DFT results

| Compound | Symmetry | Method | Electron effective mass [m_0] |
|---|---|---|---|
| Mg2SnSiO6 | Cm | DFT (PBE) | 0.33 |